{"formula": "bare In0.5Ga0.5As(110)", "case": "Mo atom (bonded to 2 O and 2 Cl, and to As of the surface) of intact adsorbed MoO2Cl2, coverage 0.69 per nm²", "xc": "r2SCAN+rVV10", "remark": "the alloy is an ordered stand-in", "shortest Mo-O bond distance [Å]": 1.67, "largest bonded Mo–O distance [Å]": 1.74, "shortest Mo-Cl bond distance [Å]": 2.29, "largest bonded Mo–Cl distance [Å]": 2.48, "d(Mo–As_surf) [Å]": 2.72, "height relative to the topmost heavy atom of the surface before adsorption [Å]": 1.6}
{"formula": "bare Si(111), with adatoms and rest atoms (2×2)", "case": "Mo atom (in ClMoO2; bonded to 2 O and Cl, and to Si of the surface) of reacted MoO2Cl2 (split into ClMoO2 (on Si) and Cl (on Si)), coverage 0.65 per nm²", "xc": "r2SCAN+rVV10", "remark": "the real surface's full reconstruction is left out; other products may be lower", "shortest Mo-O bond distance [Å]": 1.91, "largest bonded Mo–O distance [Å]": 1.94, "bond distance R(Mo–Cl) [Å]": 2.27, "d(Mo–Si_surf) [Å]": 2.47, "height relative to the topmost heavy atom of the surface before adsorption [Å]": 1.0}
{"formula": "symmetrically dimerized bare diamond(100)(2×1) surface", "case": "Mo atom (bonded to 2 O and 2 Cl, and to 2 C of the surface) of intact adsorbed MoO2Cl2, areal coverage of 0.99 per square nanometer", "xc": "r2SCAN+rVV10", "remark": "partly dissociated, with a bond stretched by over 18%", "shortest Mo-O bond distance [Å]": 1.66, "largest bonded Mo–O distance [Å]": 1.97, "shortest Mo-Cl bond distance [Å]": 2.34, "largest bonded Mo–Cl distance [Å]": 2.82, "smallest r(Mo–C) to a substrate atom [Å]": 2.08, "d_max(Mo–C) to the surface [Å]": 2.22}